Calculated properties

crystal	symmetry	case	functional	result
Na3Sr3Sb2Bi	-	(10-10) film, about 14 Å thick (on the ordered crystal's own axes), with Eu for the outermost Sr	HISS	magnetic moment per atom 0.78 μ_B/atom
IrCuIn4	P4/mmm	neutral Cu monovacancy, 24-atom cell, chemical potentials of the pure elements	r2SCAN	defect formation enthalpy ΔHf 0.34 eV